Computed values

* MoN in Pnma, H migration by the interstitial mechanism: PBEsol on rescaled r2SCAN geometries (remark: not checked against measurements) E$_m$ in the (100) plane (w/o ZPE) 1.01 eV, ZPE-corrected (100) in-plane migration barrier (ZPE from r2SCAN) 1.05 eV
* α-Si3N4 in P31c, Ir on Si's site, on the 6c site with 4 N neighbours at a mean 1.74 Å: HSE06 hybrid DFT (remark: spin-orbit coupling matters here, and is left out; less sure for a partly filled d or f shell; an unsure finite-size correction; the host's gap may be too narrow) E(4−/5−) - E$_{VBM}$ 5.44 eV, E$_{CBM}$ - E(4−/5−) 0.70 eV
* H_i defect in amorphous In-Ga oxide, cation ratio In:Ga = 3:1, 29 sampled sites that can trap electrons, Fermi level at the conduction band minimum: HSE06 (relaxed in HSE06) (remark: a learned potential made the glass) percentage of sites whose stable charge state is +1 100 %
* bcc W bicrystal containing interstitial O at an asymmetric Σ75 boundary, (3 $\bar{4}$ 0)∥(2 $\bar{1}$1 10), misoriented by 52.2°, site ranked 15 of 117 from the most stable by a learned potential, 0.66 solute atoms per nm²: LAK + Landauer transport (remark: the same calculation in r2SCAN missed its lab check on pure metals' clean boundaries) solute contribution to the specific grain boundary resistance -0.038 fΩ m², specific resistance (resistance × area) 1.97 fΩ m², average electron reflection coefficient, incident from the (3 $\bar{4}$ 0) grain 58.3 %, average electron reflection coefficient, incident from the (2 $\bar{1}$1 10) grain 58.1 %, Landauer conductance per unit area 0.2960 ×10¹⁵ S/m²